Mo3Si [Pm-3n] was studied in PBEsol + non-self-consistent spin-orbit coupling on rescaled r2SCAN geometries (remark: not checked against measurements), where its ballistic conductance per cross-sectional area of the bulk crystal for [110] transport at 300 K equals 0.763 ×10¹⁵ S/m².
a Bi monomer on Ru(10-10) was studied in r2SCAN+rVV10 (remark: this method missed its lab check on metal adatoms; the slab's magnetism may be an artefact), where its adsorption energy relative to the free atom (negative = bound) equals -4.842 eV.
the reaction Mo((CH3)3CN)2(N(CH3)2)2(g) + 2 AlH3(N(CH3)3)(g) → Mo(s) + 2 AlH3(g) + 6 CH3NCH2(g) + 3 C2H6(g) was studied in r2SCAN+rVV10//rev-vdW-DF2 (remark: this method missed its lab check, putting depositions too far uphill), where its ΔE_rxn (electronic) equals 8.59 eV, its Gibbs reaction energy at 200 °C, all gases at 1 bar each equals 1.66 eV, its Gibbs reaction energy at 300 °C, all gases at 1 bar each equals 0.39 eV and its Gibbs reaction energy at 400 °C, all gases at 1 bar each equals -0.87 eV.
threefold-coordinated Si with back bonds to one Ge, one O and one Si near the interface of HfO2/SiO2 on Si-strained Si0.5Ge0.5(001) (0.4 Å into the Si0.5Ge0.5 from interface 4, the lower (001) face of Si0.5Ge0.5 against SiO2, total charge 0, reaction: Si• + H2O → Si-OH + H) was studied in HSE06 + transition-state theory with a kT/h prefactor (remark: one path at one site in one model; the molecule starts bonded to another atom; the released atom ends up bonded, not free; not checked against measurements), where its decadic logarithm of the forward rate constant in 1/s, corrected for zero-point energy, at 125 °C equals -2.5 and its decadic logarithm of the forward rate constant in 1/s, corrected for zero-point energy, at 400 °C equals 4.0.
Co(tmeda)Cl2* + SiH3* → Co(tmeda)Cl* + SiH3Cl* on Si-terminated CoSi2(111) (tmeda: tetramethylethylenediamine) was studied in harmonic transition-state theory on r2SCAN+rVV10//rev-vdW-DF2 (remark: the same calculation in rev-vdW-DF2 missed its lab check on barriers; only an estimate, as no saddle converged), where its lg(kf/s⁻¹) at 200 °C, site-normalised, unit coverages equals 3.5, its lg(kf/s⁻¹) at 300 °C, site-normalised, unit coverages equals 5.3 and its lg(kf/s⁻¹) at 400 °C, site-normalised, unit coverages equals 6.7.
The complex formed by aluminum-site magnesium and an aluminum vacancy defect in w-AlN (charge -1, spin 3/2, about Cs symmetry, nucleus: Al with 4 N at 1.83 to 1.90 Å, 3.88 Å from the atom with the most spin, mean of 2 alike) was studied in HSE06 hybrid DFT, where its quadrupole coupling constant CQ(²⁷Al) equals -6.64 MHz, its η_EFG equals 0.66, its atomic spin population (Voronoi partitioning) equals 0.003 electrons, its Ns↑ − Ns↓ in the atom's PAW sphere equals -0.003 electrons, its l = 1 component of the spin population in the atom's PAW sphere equals -0.004 electrons and its d-projected spin magnetization within the atom's PAW sphere equals 0.004 electrons.
Within HSE06 on r2SCAN geometries, a Zn atom (bonded to 5 O; 3.75 Å from the defect) at interstitial H (charge -1; as H on metal; nearest metals Ga at 1.7 Å, Ga at 1.8 Å, Zn at 2.7 Å, Zn at 3.0 Å and Ga at 3.1 Å) in amorphous Ga-Zn oxide (Ga:Zn = 2:1) (remark: such values missed their lab check; a learned potential made the glass; usually not the lowest form at this charge) is found to have a ⁶⁷Zn C_Q of -12.9 MHz.
A Si dangling bond (backed by three Si, a centre of the Pb family) with added Br near the interface of interface between Si4O5N2 and Si(001) (z = 0.9 Å into Si, with z = 0 at interface 1) was studied in r2SCAN meta-GGA (remark: one site in one model; the site was built around H, so may be tight; a lower structure may be missing; not checked against measurements), where its bromine binding energy (positive when bound, relative to the free atom) for a charge-conserving reaction at q = 0 equals 1.07 eV, its binding energy referenced to a single Br atom in vacuum (p-type limit with EF at the Si VBM, positive for exothermic binding) equals 1.07 eV, its energy required to remove Br as a free atom with EF at the center of the Si bandgap equals 1.07 eV and its binding energy Eb with respect to a free Br atom (EF at the Si CBM, Eb > 0 if bound) equals 1.07 eV.
Within r2SCAN+rVV10, a free-standing wurtzite (P6_3mc) ZnO(0001) slab with 6 cation layers (2×2 periodicity, ion pairs adsorbed at 4 per 36 Å², OH⁻ on the positive side and H⁺ on the negative side) (remark: not checked against measurements; unsure, as the film's gap is nearly or fully closed in r2SCAN+rVV10; without spin, though a triplet is lower in r2SCAN+rVV10; includes the effect of the field from its faces' net charge; the bare film is only metastable) is found to have a H2O uptake energy of the bare film, normalised to the number of charge pairs placed on its faces (negative if favourable) of -0.855 eV.
Sn on C's site in 3C-SiC [F-43m] (charge +2, 2 unpaired electrons, no free-carrier scattering) was studied in r2SCAN + T-matrix and Boltzmann transport (remark: this method missed its lab check on dopants that give free carriers; the defect's scattering is probably a little low; leaves out scattering by the defect's spin or reorientation; may not be converged in the phonon mesh; rough, as its electronic state depends on the k-points), where its lattice heat conductivity for 1 × 10¹⁷ defects per cubic centimetre at 300 K equals 500 W/m·K, its lattice component of the thermal conductivity at 300 K with 1 × 10¹⁸ defects per cm³ equals 466 W/m·K, its phonon thermal conductivity at 300 K and a defect density of 1 × 10¹⁹ cm⁻³ equals 340 W/m·K and its lattice thermal conductivity at 300 K for a defect concentration of 1 × 10²⁰ cm⁻³ equals 151 W/m·K.
heavily As-doped γ-InSe (R3m), [As] = 5.3×10²⁰ cm⁻³ (3.12% of Se sites) (no SOC, bulk layered, periodic neutral dopants at the undoped r2SCAN+rVV10 lattice constants, 3m site beside 3 In, lower half of the layer in z) was studied in TASK on r2SCAN+rVV10 geometries (remark: not checked against measurements; another form is close in energy, and other methods may prefer it), where its hole Fermi energy Ev − EF of the undoped host at equal hole density in the rigid-band approximation equals 0.325 eV and its N(EF) of the undoped host with rigid bands at the same hole concentration equals 2.8e+21 per eV per cm³.
β-Ga2O3 (C2/m) with As on 4.17% of the Ga sites (1.6×10²¹ cm⁻³) (periodic array of neutral dopants, site beside 6 O, at the undoped r2SCAN lattice, site symmetry m, no spin-orbit coupling) was studied in r2SCAN meta-GGA (remark: not checked against measurements; another form is close in energy, and other methods may prefer it), where its computed mean energy of the As s level in the gap above the valence band edge equals 1.69 eV, its computed lower bound of the As s defect band in the gap, referenced to the VB edge equals 1.49 eV, its computed upper band edge of the As s-derived gap state, measured from the VBM equals 1.79 eV, its As s defect-level occupancy in the gap equals 100 % and its As s gap level, fraction on As equals 28 %.
The reaction In(en)* + 3 F* → In vacancy + InF3(en)(g) (en = ethylenediamine) at a top In atom (originally bonded to 3 O and 3 F) on fluorinated (111)-oriented slab of bixbyite In2O3 with 3.4 × 10¹⁴ fluorine atoms per cm² (cell area 1.78 nm²) was studied in r2SCAN+rVV10 (remark: not checked against measurements), where its energy to desorb the etch product equals 6.00 eV.
The etch step (*Ge)2(*GeH)GeBr + HBr(g) → (*Ge)2GeBr2 + *GeH2 (HBr breaking the Ge-Ge dimer bond) on Ge(100)-(2×1), with one H on each dimer atom (1.28 nm² cell) was studied in rev-vdW-DF2//r2SCAN+rVV10 (remark: r2SCAN+rVV10 missed its lab check on barriers), where its activation energy Ea with respect to the adsorbed reactant state equals 1.16 eV, its ETS (relative to separated reactants) equals 0.89 eV, its reverse activation energy equals 0.95 eV and its ΔE‡_overall (maximum of Ej − Ei with state j after state i) equals 1.16 eV.
InAlP2:Mg (P-4m2, [Mg] = 3.4×10²⁰ cm⁻³, 3.12% of In sites) (ordered alloy, periodically repeated neutral dopants, lattice constants fixed at the undoped r2SCAN values, no SOC) was studied in LAK on r2SCAN geometries (remark: not checked against measurements), where its free-hole-to-acceptor ratio p/NA equals 1.
An O atom (bonded to 3 Ga; 3.23 Å from the defect) at an O vacancy (charge +2; the missing O was bonded to 3 Ga; nearest metals Ga at 1.9 Å, Ga at 1.9 Å, Ga at 2.0 Å, Ga at 3.1 Å and Ga at 3.2 Å) in amorphous Ga2O3 was studied in r2SCAN meta-GGA (remark: such values missed their lab check; a learned potential made the glass), where its nuclear quadrupole coupling constant C_Q of ¹⁷O equals 5.64 MHz and its quadrupolar asymmetry equals 0.28.
Within r2SCAN on r2SCAN+rVV10 geometries, N substituting for O at the 180° domain wall on (010) in ferroelectric orthorhombic (Pca2_1) ZrO2 (same tetragonal distortion in both domains, no polar-layer offset, q = -1, defect at nonpolar parent coordinates (0.25, 0.25, 0.25), 4-coordinate O site, 54 Å² of DW per defect, DW motion without O leaving its cation tetrahedron) (remark: not checked against measurements; uncorrected for its images' field, which can attract the wall) is found to have an Ea for the wall step through the defect, easier direction of 0.246 eV, an Eb (wall step through the defect, harder direction) of 0.247 eV, an overall DW propagation barrier across the defect site (easier direction) of 0.279 eV and an overall energy barrier for the domain wall to pass the defect, harder direction of 0.280 eV.
Within r2SCAN+rVV10, the etch step (*O)3SiF + HF(g) → (*O)2SiF2 + *OH (HF breaking the Si-O back bond, with a neighbouring group of the surface as the proton's relay) on α-quartz SiO2(10-10) with 7.6 × 10¹⁴ vicinal silanols cm⁻² (in-plane cell area of 1.31 nm²) is found to have a highest occupied orbital energy of the initial slab on the absolute vacuum scale of -8.35 eV, a slab conduction band minimum (CBM) including surface states, relative to vacuum, before reaction of -2.05 eV and a Δμ⊥ per cell (initial surface → TS, outward positive) of -0.14 e Å.
gaseous In(OEt) (name: ethoxoindium) was studied in G0W0@ωB97X-D3(BJ)//ωB97X-D3(BJ), where its electron binding energy of occupied level 1, numbered downward from the highest with degenerate levels taken together equals 8.8 eV.
Cd on Ga's site next to Zn on Ga's site in zinc-blende GaP [F-43m] (charge -1, spin 1/2, about Cs symmetry, nucleus: P with 4 Ga at 2.36 to 2.37 Å, 7.55 Å from the atom with the most spin) was studied in HSE06 hybrid DFT, where its atomic spin population (Voronoi partitioning) equals 0.026 electrons, its Ns↑ − Ns↓ in the atom's PAW sphere equals 0.001 electrons and its l = 1 component of the spin population in the atom's PAW sphere equals 0.017 electrons.
Within r2SCAN meta-GGA, an extra Cl atom in amorphous TiN (mean over cells) (remark: not checked against measurements; one hop may have a higher saddle; an unconverged hop may be higher; the chain of hops may not join up in DFT; a learned potential made the glass) is found to have a ZPE correction to the permeation activation energy, relative to gaseous Cl2 of 0.03 eV.
Within HSE06 hybrid DFT, Li on Mo's site in 3R-MoS2 [R3m] (remark: a charge may not be stable) is found to have a lower limit of the stable charge states of -3 e.
Within r2SCAN ΔSCF on r2SCAN+rVV10 geometries, a surface Zr atom (bonded to 6 O; 1.4 Å below the adsorbate-free surface's top heavy atom) beside intact adsorbed NH3 on monoclinic ZrO2(-111) hydroxylated to 4.5 bridged OH groups/nm² (surface coverage 0.75 nm⁻²) (remark: its lab check passed, but had no case like this; its calibration, in a metal, may not carry over; a bond of the surface opens; less sure for a transition metal in a compound) is found to have a Zr 3d5/2 binding energy (referenced to the vacuum level of the adsorbate-free surface, calibrated to one measured line) of 186.46 eV.
Within B3LYP-D4/C-PCM, intermediate IM2 in the attack of HF on Sn(OH)3-OSn(OH)3 (a molecular model of SnO2) leading to Sn–O cleavage in water (6 further explicit waters, etchant at 1 mol/L, a path on which the metal first binds the new group; at this point: with the bond whole and a new group other than water on the metal) is found to have a Sn-O bond distance (bond to the leaving group) of 2.516 Å, a Sn–F bond distance (new bond) of 2.007 Å and an entering group–reaction centre–leaving group bond angle of 177 degrees.
A self-supporting film (orientation (110), thickness 0.64 nm) of AuAl2 [Fm-3m] (conduction along [1-10] at 300 K, 3 atomic planes thick) was studied in PBEsol on rescaled r2SCAN geometries (remark: not checked against measurements), where its width-normalized ballistic conductance at ΔEF = -0.2 eV equals 6.23 G₀/nm, its width-normalized ballistic conductance at ΔEF = -0.1 eV equals 6.18 G₀/nm, its width-normalized ballistic conductance at ΔEF = +0.1 eV equals 6.27 G₀/nm and its width-normalized ballistic conductance at ΔEF = +0.2 eV equals 6.60 G₀/nm.
A surface Al atom (bonded to 4 O, and to N of the adsorbate; 1.8 Å below the adsorbate-free surface's top heavy atom) beside intact adsorbed Hf(NEtMe)4 on amorphous Al2O3 with 7.2 OH groups/nm² (surface coverage 0.45 nm⁻²) was studied in r2SCAN ΔSCF on r2SCAN+rVV10 geometries (remark: its lab check passed, but had no case like this; one small patch, and a learned potential made the glass; the surface is metastable, as it has a lower form; its calibration, in a metal, may not carry over; at best metastable, as a reacted form is lower), where its Al 2p3/2 binding energy (referenced to the vacuum level of the adsorbate-free surface, calibrated to one measured line) equals 79.42 eV.
Within r2SCAN+rVV10, a surface O atom (bonded to 2 Hf, and to C of the adsorbate; 0.1 Å below the adsorbate-free surface's top heavy atom) beside intact adsorbed hexafluoroacetylacetone (enol) on fluorinated monoclinic HfO2(001) with 7.6 × 10¹⁴ bridging F atoms/cm² (surface coverage 0.95 nm⁻²) (remark: one of several forms of this termination; the surface is metastable, as it has a lower form; at best metastable, as a reacted form is lower) is found to have a d_min(O–Hf) of 2.07 Å, a largest bond length d(O–Hf) of 2.17 Å and an O(surface)-C(adsorbate) bond distance of 1.45 Å.
Within DFT-LDA, wurtzite Zn0.67Mg0.33O with aluminum substituted on 4.17% of cation sites and a compensating cation-vacancy concentration of 2.08% of cation sites (cell relaxed to zero stress, single Zn29Mg16Al2O48 SQS, all units switched together via the layered hexagonal phase) is found to have a Ps = ΔP/2 along the c axis of 84.1 μC cm⁻².
Within PBEsol on r2SCAN+rVV10 geometries, an orthorhombic (Pca2_1) HfO2(001) ferroelectric capacitor with Mo(110) electrodes at zero bias (8 cation planes thick, bcc Mo strained to fit the film, abrupt single-domain model, polarization counted from cubic fluorite, with 1/2 N added for each outermost cation at its top interface, polarized away from the top interface) (remark: not checked against measurements; includes any change in the interface's reconstruction) is found to have an uncorrected E_form relative to the stoichiometric interface, with the nitrogen chemical potential set by N2 at 0 K of -1.95 eV per N added.
the gas-phase dissociative electron attachment e⁻ + MgCp(NHtBu) → MgCp⁻ + NHtBu was studied in ωB97M-V//ωB97X-D3(BJ) (remark: not checked against measurements), where its reaction threshold energy from thermochemistry at 0 K equals 2.35 eV.
Within r2SCAN meta-GGA, diffusion of interstitial vanadium in alpha-CaF2 (path: the lowest for long-range travel, charge +2) (remark: depends on the cell's size; the supercell may bias an open shell's anisotropy; not checked against measurements) is found to have an activation energy for migration under hydrostatic strain, volume change -1.5% of 2.662 eV, an activation energy for migration under hydrostatic strain, volume change +1.5% of 2.446 eV, a migration energy at -2% biaxial strain in the (001) plane for the most favorable orientation of 2.671 eV, a migration energy at +2% biaxial strain in the (001) plane for the most favorable orientation of 2.264 eV, an Em under [110] uniaxial stress at -1% strain (most favourable orientation) of 2.528 eV and an Em under [110] uniaxial stress at +1% strain (most favourable orientation) of 2.471 eV.
Within RPBE//rev-vdW-DF2, HCOOH* dissociation to HCOO* and H* on the Rh(111) surface with 1.9 preadsorbed EtCp ligands per nm² (A = 1.57 nm²) (remark: any barrier to entering the layer is left out) is found to have an apparent activation energy relative to the gas-phase reactant of 0.48 eV.